With HSE, we obtain for the (11-20) surface of BeZn4S5 in R3m (5.6 Å film) a ⟨dNN⟩ of 2.214 Å, a height difference between the highest and lowest nuclei in the film of 4.085 Å and a minimum atomic pair distance r_min of 2.012 Å.